ZnSe in R3m, (11-20) face, 6.0 Å thick layer by DFT-r2SCAN -> E_vac − E_VBM 6.10 eV; vs observed: ZnSe (F-43m): ionisation energy = 6.82 eV (vacuum-cleaved surface)
ScInAl2N4 in P3m1, (11-20) surface, 5.0 Å film by DFT-r2SCAN -> E_vac − E_VBM 4.72 eV
RbNa2Bi in Pmmn, (100) face, 10.9 Å thick layer by DFT (LDA) -> E_vac − E_VBM 3.38 eV
Sr2MgS3 in P-3m1, (10-10) face, 3.5 Å thick layer by DFT-PBEsol -> E_vac − E_VBM 3.66 eV
ZrF4 in P21/c, (001) face, 3.8 Å thick layer by sX-LDA -> E_vac − E_VBM 12.69 eV
Cu2ZnSiS3Se in Cm, (010) surface, 7.4 Å film by DFT-r2SCAN -> E_vac − E_VBM 5.76 eV
PdRhSe3 in R-3, (10-10) face, 3.7 Å thick layer by DFT-HSE06 -> E_vac − E_VBM 5.32 eV
Cd3ZnS2Te2 in P3m1, (11-20) face, 10.7 Å thick layer by DFT-PBEsol -> E_vac − E_VBM 5.43 eV
InGa2Al2Sb5 in Cm, (010) face, 4.4 Å thick layer by HISS -> E_vac − E_VBM 5.56 eV
CuCdAlS3 in Cm, (010) face, 7.6 Å thick layer by vdW-DF2 -> E_vac − E_VBM 5.49 eV
La2PdO2 in I4/mmm, (100) face, 3.9 Å thick layer by r2SCAN+D3(BJ)-ATM -> E_vac − E_VBM 3.71 eV
Cd4ZnS4Te in R3m, (11-20) face, 6.2 Å thick layer by DFT-r2SCAN -> E_vac − E_VBM 5.90 eV
NaMn3O6 in C2/m, (010) face, 8.4 Å thick layer by DFT-PBEsol -> E_vac − E_VBM 4.77 eV
InGaSSe in P3m1, sheet, 2 layers by HISS (remark: doubtful) -> E_vac − E_VBM 6.61 eV
Mo2N3 in Cm, (010) surface, 12.8 Å film by HISS -> E_vac − E_VBM 4.37 eV
K2LiGaAs2 in Cmce, (110) face, 14.4 Å thick layer by PBEsol+D3(BJ) -> E_vac − E_VBM 3.40 eV